First-principles data

When YInSe3 [R3m] is calculated with r2SCAN+rVV10, the shear elastic modulus is 19 GPa and the Young's modulus of elasticity is 47 GPa.
We ran r2SCAN+U on Ba2NiWO6 [Fm-3m] and found that its net magnetization is 0.00 μB per atom.
When LuY(BO3)2 [P-1] is calculated with r2SCAN0, the high-frequency relative permittivity is 2.98, the min. optical phonon freq. (Γ point) is -63 cm^-1 and the highest optical phonon frequency for q → 0 including the nonanalytic term is 1451 cm^-1.
We ran HISS on ZnAlAsS [R3m] and found that its calculated bandgap energy Eg from HISS is 2.69 eV and its calculated excess of the smallest direct bandgap over the fundamental bandgap at the HISS level is 0.00 eV.
We ran r2SCAN meta-GGA on C14 TaMn2 and found that its B0 is 119 GPa.
When Rb2GeH2 [P-1] is calculated with r2SCAN meta-GGA, the formation energy is -0.13 eV per atom.
We ran DD-r2SCANH with spin-orbit coupling on SrHfO3 [R-3c] and found that its difference between the lowest direct and fundamental band gaps (E_dir − Eg) in DD-r2SCANH is 0.00 eV.
We ran r2SCAN meta-GGA on Ba4Ir6O19 [I23] and found that its smallest principal value of the plasma frequency tensor is 0.91 eV, its maximum plasma frequency over all directions is 0.91 eV, its plasma frequency for light polarized along a is 0.91 eV, its Drude plasma frequency for E ∥ b is 0.91 eV, its c-axis plasma energy ħω_p is 0.91 eV and its root-mean-square band velocity at EF is 1.23 10⁵ m/s.
We ran r2SCAN meta-GGA on Zn8(NH2)8ClF7 [P1] and found that its mean atomic volume is 10.5 Å³ per atom.
We ran r2SCAN meta-GGA on Mn2ZrAl [Fm-3m] and found that its mean atomic volume is 16.1 Å³ per atom.
We ran G0W0@r2SCAN, with spin-orbit coupling where it matters, at 300 K on Ga2GeSe [Pna21] (start: r²SCAN, carriers: electrons) and found that its G0W0 electron density-of-states effective mass is 0.07 m0.
We ran DD-r2SCANH with spin-orbit coupling on Ag2AlBSe4 [I-4] and found that its calculated E_gap is 2.66 eV.
We ran r2SCAN meta-GGA on ScZr4B4C3 [P3m1] and found that its unscreened plasma frequency ωp from the r²SCAN functional is 2.78 eV, its electrical resistivity of a square nanowire 8 nm wide at 300 K (r2SCAN) is 61.0 μΩ·cm, its ρph(77 K) from Ziman's formula with r2SCAN is 2.56 μΩ·cm, its electron transport lifetime τtr at 300 K (Drude model, r2SCAN) is 12.7 fs, its phonon-limited (1/ρ)(dρ/dT) at T = 300 K is 0.505 % per K and its resistivity anisotropy ρ_max/ρ_min (r2SCAN) is 2.62.
We ran r2SCAN meta-GGA on Ga4Bi3As [I-42m] and found that its mass density is 6.91 g/cc, its cohesive energy per atom is 2.74 eV per atom and its D(EF) is 0.01 per eV per atom.
We ran HSEsol on Mg3HfTaN5 [P-1] and found that its formation energy is -1.41 eV per atom.
We ran HSE06 hybrid DFT on hexagonal perovskite BaNiO3 and found that its HSE06 Raman efficiency of the most intense line above 50 cm⁻¹ is 1304.6 10⁻⁹ per cm and steradian, its HSE06 Raman efficiency summed over all non-longitudinal modes above 50 cm⁻¹ is 2523.0 10⁻⁹ per cm and steradian, its area of the most intense Raman band as a percentage of the total spectral area (HSE06) is 52 % and its ω_max(Γ) in HSE06 without LO-TO splitting is 667 cm^-1.